At the r2SCAN+rVV10 level, the band of the bend of OH bonded to two Hf (mixed with the bend of OH bonded to three Hf; the 4th highest in wavenumber of 5 such; one mode per cell) at the reacting site after the step O-H* + HfCl4 → O-HfCl3* + HCl on hydroxylated m-HfO2(001) with 7.6 bridging OH/nm² (in-plane cell area of 1.1 nm²) (remark: the product may have lower forms; less sure, as it couples to atoms that were held) shows a share of the named motion in the band of 51 %.
At the r2SCAN+rVV10 level, Zr(MeCp)2Me(OMe) adsorbed on hydroxylated α-Al2O3(0001), with 15.3 bridging OH per nm² (non-dissociative adsorption, θ = 0.73 nm⁻²) shows a shortest hydrogen bond (O-H···O, from the surface's H to the acceptor) of 2.12 Å, a largest change in Zr-O bond length on adsorption of 0.048 Å, a largest change in Zr-C bond length on adsorption of 0.045 Å and a largest change in C-O bond length on adsorption of 0.018 Å.
According to LAK on r2SCAN geometries, a Zn atom (bonded to 4 O; 3.85 Å from the defect) at an O vacancy (charge +2; the missing O was bonded to 1 In and 2 Zn; nearest metals Zn at 2.6 Å, Zn at 2.7 Å, In at 3.1 Å, Zn at 3.5 Å and Ga at 3.6 Å) in a-InGaZnO4 model prepared by cooling at 270 K/ps (remark: such values missed their lab check; a learned potential made the glass; includes a lasting rearrangement of the glass) has a quadrupole coupling C_Q of ⁶⁷Zn of 24.6 MHz.
At the HSE06 hybrid DFT level, a F_O-P_Si pair in α-quartz silicon dioxide (charge +1, spin 1/2, about C1 symmetry, nucleus: O with 2 Si at 1.62 Å, 2.77 Å from the atom with the most spin) (remark: this charge is never the stable one) shows an isotropic ¹⁷O hyperfine coupling a of -60.2 MHz, an axial ¹⁷O hyperfine coupling b (A∥ = a + 2b) of -10.7 MHz, a quadrupole coupling eQVzz/h of ¹⁷O of -5.19 MHz, a field-gradient asymmetry η of 0.41, a net spin on the atom (in its Voronoi cell) of 0.081 electrons and a net s spin on the atom (in its PAW sphere) of 0.007 electrons.
At the r2SCAN+rVV10 level, perovskite-phase SrTiO3 with Sn occupying 7 of the Ti sites in 8 formula units (single quasirandom atomic arrangement, relaxed to σ_ij = 0) (remark: not checked against measurements) shows an energy relative to 0.125 perovskite SrTiO3 + 0.875 perovskite SrSnO3 of 17.9 meV per formula unit.
At the HISS level, interstitial H next to interstitial N in 4H-SiC (P63mc) (net spin 1 μB at charge +1 and 0 μB at charge 0) shows a mass-weighted displacement ΔQ between the charge states (+1/0) of 0.73 amu^½ Å and a largest displacement of an atom between the charge states (+1/0) of 0.07 Å.
According to DFT (PBEsol), the band of the wag of CH2 bonded to C and S (mixed with the rock of CH3 bonded to C; one mode per cell) at the reacting site after the step EtSH → SEt* + H* (EtSH dissociates at a bond to H) on Ru(0001) with no preadsorbed species (in-plane cell area of 1.0 nm²) (remark: not checked against measurements; the product may have lower forms) has an infrared intensity (per cell, field normal to the surface) of 8.2 km/mol.
According to r2SCAN + a Boltzmann-Landauer line model, a polycrystalline MnP-type NiSi interconnect line with a 2 nm nonconducting liner (trench twice as deep as wide, 295 K, diffuse walls, grains as long as the conductor is wide) (remark: not checked against measurements; some of the line model's inputs missed their lab checks; the grain boundaries' resistance may not be converged; the grain boundaries' resistance may depend on the cell) has a resistance per length (10 nm wide trench) of 5430 Ω/μm, a resistance per length (15 nm wide trench) of 1180 Ω/μm, a resistance per length (20 nm wide trench) of 459 Ω/μm and a resistance per length (50 nm wide trench) of 34.6 Ω/μm.